Formula	Case	Functional	Remark	Net s spin on the atom (in its PAW sphere) [electrons]	Net p spin on the atom (in its PAW sphere) [electrons]
amorphous InGaZnO<sub>4</sub> with a low mass density of 5.53 g cm⁻³	O atom (neighbours Ga at 1.82 Å (which has 3 O), Ga at 1.88 Å (3 O), Zn at 2.01 Å (4 O); 2.4 Å from the defect) at an O vacancy holding one H (charge 0; as H on metal; the missing O was bonded to 1 In and 2 Ga; nearest metals Ga at 1.6 Å, In at 2.1 Å, Ga at 2.4 Å, In at 3.5 Å and Zn at 3.5 Å)	LAK on r2SCAN geometries	a learned potential made the glass; this form is never the stable one in HSE06	0.005	0.058